DFT results

Bi6Se4S2Te3 (P-1) / PET-MAD-S 1.6+D3(BJ) (machine-learned potential) / polycrystalline shear modulus in the Voigt-Reuss-Hill approximation: 17.92 GPa / E_Hill: 45.71 GPa / energy relative to the ordered Cm structure: 0.347 meV atom⁻¹ / Voigt-Reuss-Hill Poisson ratio ν_VRH: 0.275
FeNi7 (No. 187) / PET-OMat-S (machine-learned potential) / polycrystalline shear modulus in the Voigt-Reuss-Hill approximation: 84.09 GPa / E_Hill: 218.8 GPa / C11: 313.7 GPa / C12: 132.0 GPa / C13: 104.1 GPa / C33: 343.9 GPa
GaAl3P3Bi (No. 160) / MACE-MPA-0 (machine-learned potential) / polycrystalline shear modulus in the Voigt-Reuss-Hill approximation: 31.27 GPa / E_Hill: 82.34 GPa / C11: 119.0 GPa / C12: 51.53 GPa / C13: 50.43 GPa / C33: 132.3 GPa
RbTlSc2S4 (No. 187) / PET-MAD-S 1.6+D3(BJ) (machine-learned potential) / polycrystalline shear modulus in the Voigt-Reuss-Hill approximation: 31.83 GPa / E_Hill: 79.35 GPa / C11: 97.03 GPa / C12: 31.02 GPa / C13: 27.97 GPa / C33: 101.8 GPa
Co2Pd3Ni4 (No. 12) / EAM (force field) / polycrystalline shear modulus in the Voigt-Reuss-Hill approximation: 50.99 GPa / E_Hill: 138.1 GPa / Voigt-Reuss-Hill Poisson ratio ν_VRH: 0.354 / longitudinal wave velocity of the polycrystalline aggregate: 4.769 km s⁻¹ / S-wave velocity of the polycrystalline material: 2.266 km s⁻¹ / elastic Debye temperature θD: 327.1 K
EuAgAl3 (No. 107) / PET-OMat-S (machine-learned potential) / polycrystalline shear modulus in the Voigt-Reuss-Hill approximation: 33.01 GPa / E_Hill: 84.14 GPa / C11: 95.07 GPa / C12: 35.49 GPa / C13: 51.19 GPa / C33: 96.21 GPa
CsAlS2 (C2/c) / SevenNet-l3i5 (machine-learned potential) / polycrystalline shear modulus in the Voigt-Reuss-Hill approximation: 6.04 GPa / E_Hill: 15.54 GPa / Voigt-Reuss-Hill Poisson ratio ν_VRH: 0.288 / longitudinal wave velocity of the polycrystalline aggregate: 2.670 km s⁻¹ / S-wave velocity of the polycrystalline material: 1.458 km s⁻¹ / elastic Debye temperature θD: 151.3 K
BaCdZn2 (No. 160) / PET-MAD-S 1.6 (machine-learned potential) / polycrystalline shear modulus in the Voigt-Reuss-Hill approximation: 17.36 GPa / E_Hill: 45.29 GPa / C11: 74.10 GPa / C12: 26.60 GPa / C13: 21.34 GPa / C33: 62.43 GPa
CsNa2P (R3m) / SevenNet-0 (machine-learned potential) / polycrystalline shear modulus in the Voigt-Reuss-Hill approximation: 9.29 GPa / E_Hill: 22.67 GPa / C11: 45.28 GPa / C12: 13.85 GPa / C13: 4.43 GPa / C33: 12.51 GPa
TaNb6 (No. 139) / PET-MAD-S 1.6 (machine-learned potential) / polycrystalline shear modulus in the Voigt-Reuss-Hill approximation: 12.04 GPa / E_Hill: 34.84 GPa / C11: 142.4 GPa / C12: 93.43 GPa / C13: 93.72 GPa / C33: 140.7 GPa
Cd3AsCl3 (No. 6) / PET-OMAD-S (machine-learned potential) / polycrystalline shear modulus in the Voigt-Reuss-Hill approximation: 8.97 GPa / E_Hill: 23.73 GPa / Voigt-Reuss-Hill Poisson ratio ν_VRH: 0.323 / longitudinal wave velocity of the polycrystalline aggregate: 2.943 km s⁻¹ / S-wave velocity of the polycrystalline material: 1.503 km s⁻¹ / elastic Debye temperature θD: 159.6 K
Ca2LaRuO6 (No. 2) / MACE-MPA-0+D3(BJ) (machine-learned potential) (remark: doubtful) / polycrystalline shear modulus in the Voigt-Reuss-Hill approximation: 38.49 GPa / E_Hill: 105.0 GPa / Voigt-Reuss-Hill Poisson ratio ν_VRH: 0.364 / longitudinal wave velocity of the polycrystalline aggregate: 6.026 km s⁻¹ / S-wave velocity of the polycrystalline material: 2.783 km s⁻¹ / elastic Debye temperature θD: 388.2 K
Sc5InGaN7 (No. 160) / PET-OMat-S (machine-learned potential) / polycrystalline shear modulus in the Voigt-Reuss-Hill approximation: 119.0 GPa / E_Hill: 295.5 GPa / C11: 369.9 GPa / C12: 117.5 GPa / C13: 87.94 GPa / C33: 386.0 GPa
ordered In0.5Ga0.5Bi (No. 156) / MACE-MPA-0 (machine-learned potential) / polycrystalline shear modulus in the Voigt-Reuss-Hill approximation: 11.57 GPa / E_Hill: 31.18 GPa / C11: 48.49 GPa / C12: 27.41 GPa / C13: 23.62 GPa / C33: 60.73 GPa
ordered Mg0.5Hg0.5PbP2 (No. 82) / DFT-r2SCAN / polycrystalline shear modulus in the Voigt-Reuss-Hill approximation: 25.60 GPa / E_Hill: 66.61 GPa / C11: 76.30 GPa / C12: 46.04 GPa / C13: 44.79 GPa / C33: 77.63 GPa
K3NaAu2Sb2 (Pm) / SevenNet-0 (machine-learned potential) / polycrystalline shear modulus in the Voigt-Reuss-Hill approximation: 4.44 GPa / E_Hill: 12.16 GPa / Voigt-Reuss-Hill Poisson ratio ν_VRH: 0.369 / longitudinal wave velocity of the polycrystalline aggregate: 2.086 km s⁻¹ / S-wave velocity of the polycrystalline material: 0.950 km s⁻¹ / elastic Debye temperature θD: 99.57 K
Mn2Pt3Ni3 (P1) / PET-OMat-S (machine-learned potential) (remark: doubtful) / polycrystalline shear modulus in the Voigt-Reuss-Hill approximation: 61.67 GPa / E_Hill: 164.2 GPa / Voigt-Reuss-Hill Poisson ratio ν_VRH: 0.332 / longitudinal wave velocity of the polycrystalline aggregate: 4.268 km s⁻¹ / S-wave velocity of the polycrystalline material: 2.142 km s⁻¹ / elastic Debye temperature θD: 300.7 K
Pb2MgSbBi (No. 36) / MACE-MPA-0 (machine-learned potential) / polycrystalline shear modulus in the Voigt-Reuss-Hill approximation: 9.21 GPa / E_Hill: 25.05 GPa / Voigt-Reuss-Hill Poisson ratio ν_VRH: 0.360 / longitudinal wave velocity of the polycrystalline aggregate: 2.326 km s⁻¹ / S-wave velocity of the polycrystalline material: 1.087 km s⁻¹ / elastic Debye temperature θD: 113.8 K
ScAuGa (No. 12) / PET-OMAD-S (machine-learned potential) / polycrystalline shear modulus in the Voigt-Reuss-Hill approximation: 38.57 GPa / E_Hill: 102.9 GPa / relative total energy (P-6m2 phase taken as zero): 29.47 meV atom⁻¹ / Voigt-Reuss-Hill Poisson ratio ν_VRH: 0.334 / longitudinal wave velocity of the polycrystalline aggregate: 4.009 km s⁻¹ / S-wave velocity of the polycrystalline material: 2.000 km s⁻¹
Zr6CBi (No. 148) / SevenNet-0 (machine-learned potential) / polycrystalline shear modulus in the Voigt-Reuss-Hill approximation: 17.01 GPa / E_Hill: 47.61 GPa / C11: 108.0 GPa / C12: 69.58 GPa / C13: 63.58 GPa / C33: 99.79 GPa
mu-phase Ta6Ni7 / EAM (force field) / polycrystalline shear modulus in the Voigt-Reuss-Hill approximation: 51.98 GPa / E_Hill: 140.9 GPa / C11: 249.7 GPa / C12: 131.9 GPa / C13: 104.5 GPa / C33: 284.0 GPa
ZnB2GeN4 (I-42m) / N12 / polycrystalline shear modulus in the Voigt-Reuss-Hill approximation: 181.3 GPa / E_Hill: 442.8 GPa / C11: 412.4 GPa / C12: 166.6 GPa / C13: 180.3 GPa
AlSe2 (No. 2) / rev-vdW-DF2 / polycrystalline shear modulus in the Voigt-Reuss-Hill approximation: 12.43 GPa / E_Hill: 31.23 GPa / Voigt-Reuss-Hill Poisson ratio ν_VRH: 0.256
Pb3F4Br2 (No. 164) / DFT-PBEsol / polycrystalline shear modulus in the Voigt-Reuss-Hill approximation: 8.58 GPa / E_Hill: 22.16 GPa / C11: 47.98 GPa / C12: 18.30 GPa / C13: 9.38 GPa